1. α-cristobalite SiO2(101) with 4.9 single silanols per nm², reaction La-O-H* + SiCl4 → La-O-SiCl3* + HCl (next cycle's ligand exchange; following O-H* + LaCp3 → O-La(C5H5)2* + CpH and then O-La(C5H5)2* + H2O → O-La(C5H5)(OH)* + CpH and then O-La(C5H5)(OH)* + H2O → O-La(OH)2* + CpH; the grafted La is bonded to two O and two OH of the surface), 1.63 nm² cell: r2SCAN+rVV10 (remark: this method missed its lab check on barriers; a lower path may exist; the starting surface has a lower form) energy barrier from an intermediate 0.56 eV, relative energy of the TS (separated reactants = 0) -0.91 eV, reverse activation barrier from an intermediate 0.99 eV, overall barrier for reaction and desorption, taken as the largest uphill energy difference from any earlier to any later state 0.90 eV